r2SCAN+rVV10 run on β-Si3N4(0001) with 6.0 NH2 and 6.0 NH per nm² (remark: a thin slab's edges, which may be those of its other face) finished: valence band maximum relative to vacuum = -4.24 eV